Simulation summary

crystal & symmetry & case & functional & remark & result \\
\hline
Sn3GeSe8 & P2/m & - & DFT (LDA) & doubtful: it includes the strain energy of another functional's geometry & formation energy per atom -0.2 eV per atom \\
monoclinic Si6GeCSn4 & C2, #5 & +2.4% biaxial strain in the (001) plane, other dimensions held & PET-MAD-S 1.6 (machine-learned potential) & without LO-TO splitting & highest-frequency Γ mode without LO–TO splitting 552 cm-1 \\
tetragonal TaRhIr2 & P4/mmm, #123 & - & LDA (VWN) & - & density of electronic states g(E) within roughly 0.2 eV on either side of the Fermi level 0.409 states/eV per atom; mean Fermi velocity ⟨vF⟩ 5.984 10⁵ m/s \\
trigonal TiGe2O6 & P-31m, #162 & - & rigid-ion Morse (force field) & - & GH 130.9 GPa; Hill-averaged Young's modulus 332.6 GPa; elastic tensor component C11 457.0 GPa; elastic tensor component C12 177.3 GPa; elastic tensor component C13 135.5 GPa; elastic tensor component C33 379.5 GPa \\
tetragonal MgPt2In & P4/mmm, #123 & - & vdW-DF-cx & - & density of electronic states g(E) within roughly 0.2 eV on either side of the Fermi level 0.256 states/eV per atom; mean Fermi velocity ⟨vF⟩ 9.942 10⁵ m/s \\
hexagonal RuSi2Al6 & P-62m, #189 & - & DFT-HSE06 & - & formation energy per atom -0.2 eV per atom \\
cubic TiRuRhSn & F-43m, #216 & - & revTPSS & - & volume 15 Å3/atom \\
rhombohedral GaIn4As3P2 & R3m, #160 & - & DFT-HSE06 & - & formation energy per atom -0.3 eV per atom \\
tetragonal Sc2AlN3 & I4/mmm, #139 & +1% biaxial strain in the (001) plane & DFT-HSE06 & - & cell length a 3.142 Å; length of lattice vector c 12.90 Å; density 4.143 g/cc; mean nearest-neighbour distance 2.070 Å; minimum first-shell distance around Sc 2.093 Å; largest Sc–ligand distance in the first coordination shell 2.311 Å \\
orthorhombic HfTi2AlC4 & Pmmm, #47 & on the lattice of HfZr2AlC4 & PBEsol+DMFT & - & long-time d-shell moment in the paramagnet (maximum over sites) 0.041 μB; maximum instantaneous local moment of a d shell 1.461 μB; effective mass enhancement 1.022 \\
tetragonal SrHgIn2Ge & I4mm, #107 & -2.4% biaxial strain in the (110) plane & DFT-PBEsol & - & cell length a 4.726 Å; length of lattice vector c 11.40 Å; density 7.712 g/cc; mean nearest-neighbour distance 2.849 Å; minimum first-shell distance around In 2.817 Å; largest In–ligand distance in the first coordination shell 2.856 Å \\
hexagonal TiCoGe & P-62m, #189 & -2.4% uniaxial strain along [11-20] & r2SCAN+rVV10 & - & calculated band gap 0.0 eV \\
tetragonal GeS2 & I-42d, #122 & - & DFT-HSE06 & - & calculated lowest direct band-gap energy E_dir 3.923 eV \\
Nb2W3Co4 & P-3m1 & - & HSE12s & - & volume 15 Å3/atom \\
half-Heusler MgCuSb & F-43m & - & PET-OMat-S (machine-learned potential) & - & lowest zone-centre optic mode frequency (negative when imaginary) 156.3 cm-1 \\
Ir5Ni & P4/mmm & +2% biaxial strain in the (110) plane & DFT-PBEsol & - & lowest zone-centre optic mode frequency (negative when imaginary) 69.14 cm-1 \\